Calculated properties

With r2SCAN+U, we obtain for cubic rubidium manganese trifluoride (for T = 300 K) an upper cut-off frequency enclosing 50% of the integrated spectral thermal conductivity κ(ω) of 109 cm^-1 and an upper cut-off frequency enclosing 90% of the integrated spectral thermal conductivity κ(ω) of 263 cm^-1.
Calculations on MnRhTiSe₄ (#8) (for T = 600 K) with r²SCAN yield an upper cut-off frequency enclosing 50% of the integrated spectral thermal conductivity κ(ω) of 48 cm^-1 and an upper cut-off frequency enclosing 90% of the integrated spectral thermal conductivity κ(ω) of 112 cm^-1.
Calculations on wurtzite magnesium selenide (#186) (for T = 300 K) with r2SCAN+rVV10 yield an upper cut-off frequency enclosing 50% of the integrated spectral thermal conductivity κ(ω) of 60 cm^-1 and an upper cut-off frequency enclosing 90% of the integrated spectral thermal conductivity κ(ω) of 102 cm^-1.
With r²SCAN, we obtain for Na3Mg(CO3)(PO4) (P21/m) (at 300 K) an upper cut-off frequency enclosing 50% of the integrated spectral thermal conductivity κ(ω) of 63 cm^-1 and an upper cut-off frequency enclosing 90% of the integrated spectral thermal conductivity κ(ω) of 207 cm^-1.